Computed values

formula & space group & system & functional & migration barrier for interstitial H in all three directions, by a learned potential [eV] \\
\hline
BaSr3Ti4O12 & P4/mmm & ion: H, by: interstitial, directions: 3 & a learned potential (on structures that it relaxed and DFT didn't) & 0.594 \\
Gd3YO6 & R-3, no. 148 & ion: H, by: interstitial, directions: 3 & a learned potential (on structures that it relaxed and DFT didn't) & 0.73 \\